Computed values

1. β-Ga2O3 (C2/m) with substitutional Se_Ga at a concentration of 1.6×10²¹ cm⁻³ (4.17% of Ga sites), periodic array of neutral dopants, site beside 4 O, at the undoped r2SCAN lattice, third-lowest competing form, moved to the site beside 6 O, site symmetry m: r²SCAN (remark: not checked against measurements) energy relative to the preferred form with site symmetry m 0.44 eV, mean Se nearest-neighbour bond length 2.059 Å, smallest first-neighbour distance around selenium 1.842 Å, largest first-shell Se–neighbor separation 2.297 Å, Se off-centering distance 0.10 Å